DFT results

## low-density amorphous structure of InGaZnO4 at 5.53 grams per cubic centimetre, O atom (bonded to 1 Ga and 2 Zn; 3.98 Å from the defect) at an O vacancy holding two H (charge +2; as one H on metal and a hydroxyl; the missing O was bonded to 1 Ga and 2 Zn; nearest metals Ga at 2.1 Å, Zn at 2.2 Å, Zn at 2.5 Å, Zn at 3.3 Å and Ga at 3.9 Å)
r2SCAN meta-GGA results
remark: not checked against measurements; a learned potential made the glass; without the cell's charged background, about 0.2 eV higher per unit of positive charge; with the core hole its sign may differ
initial-state O 1s binding-energy shift (relative to its element's mean in the defect-free film): 0.04 eV
initial-state O 1s binding-energy shift (relative to the same atom without the defect): 0.11 eV